RbYS2(11-20) slab in No. 166, 8.2 Å thick layer
functional: DFT-r2SCAN
ionisation energy: 4.70 eV